Calculated properties

## GaGe2Bi [I-42d]
r2SCAN+rVV10 results
calculated energy gap: 0.00 eV

## RuCd₇Hg₂₄Se₃₂ [P1]
r2SCAN+rVV10 results
net magnetization: 0.00 μB per atom

## Pb₂K₂Te₃ [I2₁3]
r2SCAN+rVV10 results
formation energy per atom: -0.79 eV per atom

## ordered HgSn₀.₅Ge₀.₅As₂ [I4̄], (100) face
RPBE results
remark: relaxed again to a volume 10% larger than its try's
CO adsorption energy using the revised PBE functional of Hammer, Hansen and Nørskov: -0.03 eV